Li3NbO4 (I4/mmm) by r2SCAN shifted to the HSE06 gap → ordinary-ray index of refraction at a wavelength of 589 nm 2.07, index of refraction for c-polarized light (589 nm) 2.30
Cu3Ti2Ta2O12 (C2/m) by r2SCAN shifted to the HSE06 gap → RI (λ = 589 nm, ⊥ ab plane) 2.36, refractive index for 589 nm light polarised parallel to the b-axis 2.38, refractive index along the a axis at 589 nm 2.38
Y4Ti3O12 (P-1) by r2SCAN shifted to the HSE06 gap → real part of the refractive index at 589 nm with the electric field 46° off the b axis 2.03, refractive index n at 17° from [100] (λ = 589 nm) 2.12, refractive index at 33° from [001] at a wavelength of 589 nm 2.13
SrNb2S4 (Pbcm) by r2SCAN shifted to the HSE06 gap → refractive index along the a axis at 589 nm 5.33, refractive index for 589 nm light polarised parallel to the b-axis 3.27, index of refraction for c-polarized light (589 nm) 5.09
SrYAgS3 (Cmcm) by r2SCAN shifted to the HSE06 gap → refractive index along the a axis at 589 nm 2.57, refractive index for 589 nm light polarised parallel to the b-axis 2.52, index of refraction for c-polarized light (589 nm) 2.54
Li8NpO6 (R-3) by r2SCAN shifted to the HSE06 gap → ordinary-ray index of refraction at a wavelength of 589 nm 1.76, index of refraction for c-polarized light (589 nm) 1.79
Cs2NbI2Br4 (I4/mmm) by r2SCAN+rVV10 shifted to the HSE06 gap → ordinary-ray index of refraction at a wavelength of 589 nm 2.01, index of refraction for c-polarized light (589 nm) 2.00
PtICl3 (C2/m) by r2SCAN+rVV10 shifted to the HSE06 gap → refractive index at 7° from [001] at a wavelength of 589 nm 2.94, refractive index (589 nm, nearly ⊥ bc plane) 3.85, refractive index for 589 nm light polarised parallel to the b-axis 3.97
CoSc7I12 (R-3) by r2SCAN+rVV10 shifted to the HSE06 gap → ordinary-ray index of refraction at a wavelength of 589 nm 2.52, index of refraction for c-polarized light (589 nm) 2.02
betaII-Li2ZnSiO4 by r2SCAN shifted to the HSE06 gap → refractive index along the a axis at 589 nm 1.68, refractive index for 589 nm light polarised parallel to the b-axis 1.66, index of refraction for c-polarized light (589 nm) 1.67
Sr5As2OSe (Cmc21) by r2SCAN+rVV10 shifted to the HSE06 gap → refractive index along the a axis at 589 nm 2.76, refractive index for 589 nm light polarised parallel to the b-axis 2.88, index of refraction for c-polarized light (589 nm) 3.01
Y2Be2GeO7 (P-421m) by r2SCAN shifted to the HSE06 gap → ordinary-ray index of refraction at a wavelength of 589 nm 1.86, index of refraction for c-polarized light (589 nm) 1.83
Na2Zn(OH)4 (P21/c) by r2SCAN shifted to the HSE06 gap → refractive index n at 30° from [100] (λ = 589 nm) 1.56, refractive index at 10° from [001] at a wavelength of 589 nm 1.57, refractive index for 589 nm light polarised parallel to the b-axis 1.58
Cs3Pu(PO4)2 (C2/m) by r2SCAN shifted to the HSE06 gap → principal refractive index at 589 nm (axis nearly normal to the ab plane) 1.64, refractive index for 589 nm light polarised parallel to the b-axis 1.67, refractive index n at 7° from [100] (λ = 589 nm) 1.67
C22H14O (P-1) by r2SCAN+rVV10 shifted to the HSE06 gap → refractive index at 27° from [001] at a wavelength of 589 nm 1.65, refractive index n at 57° from [100] (λ = 589 nm) 2.09, real part of the refractive index at 589 nm with the electric field 35° off the b axis 2.30
Sr2LaCu2GaO7 (Ima2) by r2SCAN shifted to the HSE06 gap → refractive index along the a axis at 589 nm 1.98, refractive index for 589 nm light polarised parallel to the b-axis 2.43, index of refraction for c-polarized light (589 nm) 2.40